Computed values

Within transition-state theory on r2SCAN+rVV10, methanethiol adsorbed on amorphous SiO2 with 4.1 OH/nm² (at a gas pressure of 10 Pa, in a 1.45 nm² simulation cell) (remark: not checked against measurements; one patch of a glass that a learned potential made; the slab has a lower form) is found to have a log10 of the equilibrium fractional coverage by the intact molecule, ignoring reactions (250 °C) of -5.7.